Simulation summary

crystal & system & functional & remark & result \\
\hline
subsurface interstitial F under the Mo(100) surface & 1.3 F atoms/nm², most stable site 2.15 to 4.3 Å deep & BEEF-vdW on rescaled rev-vdW-DF2 geometries & the same calculation in rev-vdW-DF2 missed its lab check on pure metals & solution energy E_sol of F relative to HF(g) − ½ H2(g) (E_sol < 0 exothermic) 4.23 eV; ΔE relative to on-surface F 5.89 eV \\
subsurface interstitial S under the Si-terminated C49-TiSi2(021) surface & axes a < c < b, 1.2 S atoms/nm², most stable site 2.37 to 4.73 Å deep & RPBE on rescaled rev-vdW-DF2 geometries & the same calculation in rev-vdW-DF2 missed its lab check on pure metals; the real surface would probably be partly covered by its own adatoms; metastable, as a structure with a displaced host atom lies over 1 eV lower & S incorporation energy referenced to gaseous H2S minus H2 (negative means exothermic) 4.95 eV; ΔE relative to on-surface S 6.42 eV \\
subsurface C (interstitial) at stepped Rh(211) & C coverage of 1.4 atoms/nm², most favorable site at most 2.15 Å beneath the surface & r2SCAN+rVV10 on rescaled rev-vdW-DF2 geometries & the same calculation in rev-vdW-DF2 missed its lab check on pure metals; the slab may have a lower magnetic state & E_abs(C) relative to gas-phase CH4 minus 2 H2 (negative = energetically favorable) 1.77 eV; ΔE relative to on-surface C 0.76 eV \\